Simulation summary

AuLaSrSTe2 [Cmcm], point defect La_{Au}^×, 36-atom supercell
functional: sX-LDA
calculated widest gap near the Fermi level: 1.018 eV
net spin moment of the cell: 2 μB
largest spin moment on one atom: 0.350 μB

MgZn5SeTe5 [P3m1], Sb substituting for Mg, 1 in 4
functional: HSE06
calculated widest gap near the Fermi level: 0.965 eV
calculated gap between filled and empty levels: 0.049 eV
net spin moment of the cell: 1 μB
largest spin moment on one atom: 0.451 μB

Ni2TiSi6 [P-3m1]
functional: PBEsol
density of states within about 0.2 eV of the Fermi level: 0.399 states/eV per atom
shear modulus (Hill average): 70.79 GPa
Young's modulus (Hill average): 183.0 GPa
elastic constant C11: 233.6 GPa
elastic constant C12: 126.3 GPa
elastic constant C13: 80.95 GPa

Sn2Au2CuAg [Cmme], (010)-oriented surface, 6.6 Å thick film
functional: PBEsol
surface energy: 0.7 J/m²